CuCo3WTa (space group R3m), -0.5% biaxial strain in the (0001) plane; r2SCAN meta-GGA; density of states within about 0.2 eV of the Fermi level 1.246 states/eV per atom
ScYSi2O7 (space group C2), +2% uniaxial strain along [100]; HSE06 hybrid DFT; calculated smallest direct gap 6.712 eV
inverse perovskite SnSr3O; HSE06 hybrid DFT; calculated smallest direct gap 0.199 eV
VBiCuO4 (space group P4_322); PBE+U; lattice constant a 6.660 Å; lattice constant c 9.657 Å
AgMo3 (space group P2/m), +3% uniaxial strain along [100]; DFT-LDA; longest distance from Mo to its first shell of neighbours 3.252 Å; mean transverse strain -1.287 %
ordered GaP0.75Sb0.25 (space group Cm); GFN1-xTB (tight binding); lowest optical phonon at the zone centre (negative if imaginary) 41.18 cm⁻¹
Ga3Ru5 (space group Cmmm); MACE-MPA-0 (machine-learned potential); shear modulus (Hill average) 77.45 GPa; Young's modulus (Hill average) 209.9 GPa; Poisson's ratio (Hill average) 0.355; longitudinal speed of sound in a polycrystal 5.725 km/s; transverse speed of sound in a polycrystal 2.714 km/s; elastic Debye temperature 376.3 K
tetragonal ZrO2; RPBE (remark: doubtful: it includes the strain energy of another functional's geometry); energy relative to the Pbcn structure 29.32 meV/atom
Bi2SbTe3 (space group P-3m1), -2.4% biaxial strain in the (0001) plane; DFT (PBEsol); energy relative to the unstrained cell 5.192 meV/atom; mean in-plane stress, positive in tension -0.486 GPa
CoFeMn2 (space group Immm), +1.6% biaxial strain in the (001) plane; DFT (PBEsol); longest distance from Fe to its first shell of neighbours 2.437 Å; strain normal to the (001) plane -1.094 %
Ti3TaSi3Ge (space group Pm); DFT (PBEsol); formation energy -0.50 eV/atom
InBN2 (space group P-6m2); rev-vdW-DF2 (remark: without LO-TO splitting); highest zone-center phonon frequency 889 cm-1
Ru3HgC (space group Pm-3m), -1% uniaxial strain along [110]; DFT (PBE) (remark: doubtful); spin polarisation near the Fermi level -25.84 %; largest spin moment on one atom 0.187 μB
BaHfO2Cl2 (space group P4mm); DFT (PBE); mean electron effective mass 0.76 m_e
ordered Hf0.25Zr0.25Ti0.5Se2 (space group Pm); MACE-MPA-0+D3(BJ) (machine-learned potential); lowest optical phonon at the zone centre (negative if imaginary) 61.62 cm⁻¹
ordered Cd0.5Hg0.5S0.5Te0.5 (space group Pmm2); Stillinger-Weber (force field) (remark: without LO-TO splitting); highest zone-center phonon frequency 367 cm-1